Computed values

PBEsol predicts that the (100) surface of VMnC (space group I-4m2) (5.9 Å film) (remark: doubtful) has an E_surf of 2.33 J/m2.
r2SCAN+rVV10 predicts that the eta-TiNi₃(0001) surface (10.4 Å thick film) (remark: doubtful: it includes the strain energy of another functional's geometry) has an E_surf of 2.66 J/m2.
PBEsol predicts that the (001) surface of Pt3Pd2 (space group C2/m) (4.4 Å film) has an E_surf of 2.15 J/m2.
PET-OMat-S (machine-learned potential) gives a (100) slab of Ni-Cu-Sn compound Ni₂CuSn (space group Ama2) (4.2 Å thick film) an E_surf of 1.16 J/m2.